Calculated properties

With r²SCAN, we obtain for TeSeO6 in Pnn2, orthorhombic an average distance from Se to its 6 nearest neighbors of 1.809 Å.
With r²SCAN, we obtain for Sr6SeSTe4 in C2/m, monoclinic an average distance from Se to its 6 nearest neighbors of 3.180 Å and an average distance from S to its 6 nearest neighbors of 3.131 Å.
Calculations on Sr5Se2S2Te in Cm, monoclinic with r²SCAN yield an average distance from Se to its 6 nearest neighbors of 3.145 Å and an average distance from S to its 6 nearest neighbors of 3.094 Å.
Calculations on InSbSeTe2 in C2/m, monoclinic with r2SCAN+D3(BJ) yield an average distance from Se to its 6 nearest neighbors of 3.000 Å.